Computed values

With phonons at Γ and the response to a field (r2SCAN), we obtain for tin telluride (R3m, no. 160) (temperature: 300, bands: hse06, carriers: holes, doping: 19) a static dielectric constant used in AMSET of 176.3 and a ħω_po of 15 meV.
Calculations on the copper titanium telluride Cu2TiTe3 (Pmmn, no. 59) (temperature: 600, bands: hse06, carriers: holes, doping: 19) with phonons at Γ and the response to a field (r2SCAN+rVV10) yield a static dielectric constant used in AMSET of 12.6 and a ħω_po of 26 meV.
With phonons at Γ and the response to a field (r2SCAN+rVV10), we obtain for the cesium indium antimonide CsInSb4 (Pnma, no. 62) (temperature: 600, bands: hse06, carriers: electrons, doping: 19) a static dielectric constant used in AMSET of 11.9 and a ħω_po of 11 meV.
With phonons at Γ and the response to a field (r2SCAN+rVV10), we obtain for In2Te4S (P-1, no. 2) (temperature: 300, bands: hse06, carriers: electrons, doping: 19) a static dielectric constant used in AMSET of 33.6 and a ħω_po of 16 meV.